Calculated properties

According to GFN1-xTB (tight binding), In3BP4 in P-43m has a G_H of 25.99 GPa, an aggregate Young's modulus Y (VRH) of 70.27 GPa, an elastic modulus C11 of 105.0 GPa, an elastic modulus C12 of 66.28 GPa, an elastic modulus C44 of 31.63 GPa and a Poisson's ratio (Voigt–Reuss–Hill average) of 0.352. At the Stillinger-Weber (force field) level, Hg2SSe in Cm shows a G_H of 21.31 GPa and an aggregate Young's modulus Y (VRH) of 57.10 GPa. According to PET-OMat-S (machine-learned potential), Ca2MnCoO6 in P4/mmm has a G_H of 46.90 GPa, an aggregate Young's modulus Y (VRH) of 124.3 GPa, an elastic modulus C11 of 201.4 GPa, an elastic modulus C12 of 45.23 GPa, an elastic modulus C13 of 93.10 GPa and an elastic modulus C33 of 216.8 GPa. According to GFN1-xTB (tight binding), zinc blende Si0.5Ge0.5 in F-43m has a G_H of 39.20 GPa, an aggregate Young's modulus Y (VRH) of 100.4 GPa and a total-energy difference E − E_Imm2 of 8.91 meV per atom.